r2SCAN+D3(BJ)-ATM gives BiSO(100) surface (space group I4/mmm) (d_slab = 5.9 Å) a work function of 4.2 eV.

HSE06 predicts that P_Se (3-fold site) in a sheet of PtTa₂S₂Se₄ (doped with 25% phosphorus) (remark: doubtful) has a work function of 5.8 eV.